| compound | symmetry | method | result |
|---|---|---|---|
| Ag3Zn intermetallic | I4/mmm, tetragonal | r2SCAN | shortest Ag–Ag distance 2.85 angstrom; minimum Ag–Zn interatomic distance 2.85 angstrom |
| magnesium zinc cobalt oxide (Mg6ZnCoO8) | P4/mmm, tetragonal | r2SCAN+U shifted to the HSE06 gap | refractive index extrapolated to infinite wavelength 1.79; ion-clamped dielectric constant 3.21; index of refraction at 589 nm 1.82; optical birefringence (λ → ∞) 0.017; birefringence Δn at 589 nm 0.021; Abbe number Vd 48 |
| TiTa2Ru3 intermetallic | P4/mmm, tetragonal | r2SCAN | titanium 3d density of states at the Fermi energy per eV per titanium atom 0.48; tantalum 5d density of states at the Fermi energy per eV per tantalum atom 1.02; ruthenium 4d density of states at the Fermi energy per eV per ruthenium atom 0.63 |
| Li2C2N8·2H2O | P-1, triclinic | r2SCAN+rVV10 | hole effective mass along a 10 m_0 |
| NiSe2Cl | C2/m, monoclinic | HSE06 | calculated band gap Eg 0.00 eV |
| Ti4GaGeN2 | P-6m2, hexagonal | r2SCAN | gallium electric field gradient (Vzz) -14.8 ×10²¹ V/m²; gallium electric field gradient (EFG) asymmetry parameter 0.00; Ga NQCC (absolute value) 61.0 MHz; max. NQR freq. (Ga) 30.5 MHz; germanium electric field gradient (Vzz) -19.6 ×10²¹ V/m²; germanium electric field gradient (EFG) asymmetry parameter 0.00 |
| copper magnesium tin telluride (Cu2MgSnTe4) | Pmn21, orthorhombic | r2SCAN+rVV10 | hole effective mass along a 0.50 m_0; mh* (∥ b) 0.95 m_0; m*h,∥c 1.2 m_0 |
| Mn4Ni15Zn intermetallic | P4/mmm, tetragonal | r2SCAN | local magnetic moment on Zn -0.04 μ_B |